{"compound": "NdMoBO6", "space_group": "P21/c, #14", "method": "r²SCAN", "elastic tensor component C44 [GPa]": 53.2, "elastic tensor component C55 [GPa]": 36.6, "elastic tensor component C66 [GPa]": 24.7, "elastic tensor component C15 [GPa]": 9.3, "elastic tensor component C25 [GPa]": 12.3, "elastic tensor component C35 [GPa]": -2.5}